First-principles data

a (101)-oriented tetragonal CaFeC surface (P4/nmm) (12.6 Å film) was studied in MACE-MPA-0 (machine-learned potential), where its surface energy γ equals 1.2 J/m².
a (110)-oriented monoclinic Ag2Sn3Se8 surface (C2/m) (13.0 Å film) was studied in HISS (remark: doubtful: it includes the strain energy of another functional's geometry), where its surface energy γ equals -0.3 J/m².
a (010)-oriented orthorhombic Ti2VSi2Ge surface (Cmmm) (10.7 Å film) was studied in PET-OMat-S (machine-learned potential), where its surface energy γ equals 1.0 J/m².
Within PET-MAD-S 1.6+D3(BJ) (machine-learned potential), a (010)-oriented monoclinic CdZn3S3Te surface (Cm) (7.9 Å film) is found to have a surface energy γ of 0.4 J/m².
Within SevenNet-l3i5 (machine-learned potential), a (110)-oriented tetragonal CoSn4 surface (I41/acd) (6.5 Å film) is found to have a surface energy γ of 0.5 J/m².
Within r2SCAN+rVV10, a (110)-oriented tetragonal Ti2CoZn surface (P4/mmm) (8.5 Å film) is found to have a surface energy γ of 1.9 J/m².
Within LDA, a (101)-oriented tetragonal YSeF surface (P4/nmm) (10.1 Å film) (remark: doubtful: it includes the strain energy of another functional's geometry) is found to have a surface energy γ of 1.1 J/m².
a (11-20)-oriented rhombohedral MgNi4P2 surface (R-3m) (7.5 Å film) was studied in PBEsol, where its surface energy γ equals 1.6 J/m².
Within PBEsol, the (111) surface of RuIr3 (Pm-3m) (4.4 Å film) is found to have a surface energy γ of 2.8 J/m².
Within HSE12s, a (10-10)-oriented hexagonal LiCl surface (P63/mmc) (12.3 Å film) (remark: doubtful: it includes the strain energy of another functional's geometry) is found to have a surface energy γ of 0.3 J/m².
a (100)-oriented tetragonal MgIrZn2 surface (I4/mmm) (5.7 Å film) was studied in PBEsol, where its surface energy γ equals 1.7 J/m².
a (001)-oriented tetragonal Hf4TaN4 surface (I4/m) (4.5 Å film) was studied in HSE06 (remark: doubtful: it includes the strain energy of another functional's geometry), where its surface energy γ equals 1.8 J/m².
The (001) surface of BiRhO3 (Pnma) (5.3 Å film) was studied in PBEsol, where its surface energy γ equals 0.9 J/m².
a (010)-oriented monoclinic InAl3AsSb3 surface (Cm) (8.7 Å film) was studied in r²SCAN, where its surface energy γ equals 0.6 J/m².
The (110) surface of Zr4NiZn3 (P4/mmm) (11.5 Å film) was studied in SCAN+rVV10 (remark: doubtful: it includes the strain energy of another functional's geometry), where its surface energy γ equals 1.9 J/m².
a (11-20)-oriented rhombohedral CsReCl6 surface (R-3) (9.3 Å film) was studied in PET-OMat-S (machine-learned potential), where its surface energy γ equals 0.0 J/m².
Within HSE06, a (11-20)-oriented hexagonal YZrB4 surface (P6/mmm) (9.6 Å film) (remark: doubtful: it includes the strain energy of another functional's geometry) is found to have a surface energy γ of 3.0 J/m².
a (010)-oriented monoclinic SrZnSn2 surface (P21/m) (4.5 Å film) was studied in PBEsol (remark: doubtful: the reference from which the result counts may be unsound), where its surface energy γ equals 0.7 J/m².
Within r²SCAN, a (0001)-oriented rhombohedral GaP surface (R-3m) (19.1 Å film) is found to have a surface energy γ of 1.7 J/m². Measurements on GaP (zinc-blende, F-43m) find a surface energy of 1.9 J/m² ((110) face).
Within MACE-MPA-0 (machine-learned potential), a (10-11)-oriented trigonal Cu2SnP2 surface (P-3m1) (8.8 Å film) is found to have a surface energy γ of 0.4 J/m².
Within r2SCAN+SOC, a (0001)-oriented rhombohedral Ta2W5 surface (R-3m) (12.9 Å film) is found to have a surface energy γ of 3.7 J/m².
a (010)-oriented orthorhombic GaAlS3 surface (Pnma) (5.3 Å film) was studied in HSE06, where its surface energy γ equals 0.5 J/m².
Within PET-MAD-S 1.6 (machine-learned potential), the (100) surface of ZrRhCuSi2 (I-4m2) (7.5 Å film) is found to have a surface energy γ of 2.2 J/m².
Within LDA, a (100)-oriented orthorhombic ZrNiGe surface (Pnma) (6.5 Å film) (remark: doubtful: it includes the strain energy of another functional's geometry) is found to have a surface energy γ of 2.4 J/m².